First-principles data

We ran DFT (PBEsol) on β-Nb2N (10-10) (slab thickness = 13.7 Å) and found that its surface energy is 3.02 J m⁻². When a 2D sheet of W2MoS4Se2 (Cm) (1L) is calculated with PBE+D3(BJ) (remark: doubtful), the VBM depth below vacuum is 5.81 eV. When 2H-Ag (0001) (slab thickness = 4.7 Å) is calculated with r2SCAN meta-GGA, the surface energy is 0.90 J m⁻². As measured, Ag (Fm-3m) has a mean surface energy of 1.1 J/m². We ran r2SCAN meta-GGA on FeCoSi4 (100) (C2/m) (slab thickness = 12.3 Å) (remark: doubtful) and found that its WF is 5.13 eV. We ran DFT (PBEsol) on a sheet of TaS2 (remark: doubtful) and found that its electronic density of states near the Fermi level (within about 0.4 eV) is 0.604 states/eV per atom. We ran PW91 on Ni2In3 (0001) (P-3m1) (slab thickness = 10.5 Å) (remark: doubtful: it includes the strain energy of another functional's geometry) and found that its surface energy is 0.95 J m⁻². When HfSnO4 (100) (P-421m) (slab thickness = 4.8 Å) is calculated with DFT (PBEsol), the VBM depth below vacuum is 7.84 eV. When Ti2S3Te (P3m1) is calculated with DFT-LDA, the atomic volume is 19.6 Å³ per atom. When NbSeTe (P-6m2) is calculated with PBE+D3(BJ), the a-axis lattice constant is 3.500 Å and the length of lattice vector c is 26.30 Å. When a neutral Al vacancy (site 2 of 2) in Al2B3N5 (Cm) (30-atom supercell) is calculated with DFT (PBE) (remark: doubtful: the moment doesn't fit the electron count, so bands are partly filled on this k-mesh), the net spin magnetic moment per cell is 1.164 μ_B and the largest atomic spin magnetic moment is 0.179 μ_B. We ran PET-OMat-S (machine-learned potential) on WRuN (P4/nmm) and found that its E_form is -0.13 eV per atom. When a neutral Li interstitial in Sn3SiO8 (Cmmm) (24-atom cell) is calculated with DFT (PBEsol), the maximum displacement of a host atom from its unrelaxed position is 0.158 Å. We ran PET-OMat-S+D3(BJ) (machine-learned potential) on In2Ga4Se3S3 (Cm) and found that its E_form is -0.59 eV per atom. We ran DFT (PBEsol) on alpha-CsCl and found that its computed largest spacing between adjacent energy levels near the Fermi level is 5.213 eV and its computed HOMO-LUMO energy gap ΔE_HL is 5.213 eV. Experimentally, it has a band gap of 8.3 eV. When 4H-ZnSe (10-10) (slab thickness = 3.4 Å) is calculated with r2SCAN meta-GGA, the computed min. direct gap is 2.652 eV. As measured, bulk ZnSe (sphalerite, F-43m) has a band gap of 2.58 eV (at Γ). When Zr3Ru3VSi2 (10-10) (P-62m) (slab thickness = 5.7 Å) is calculated with DFT (PBE), the surface energy is 2.55 J m⁻².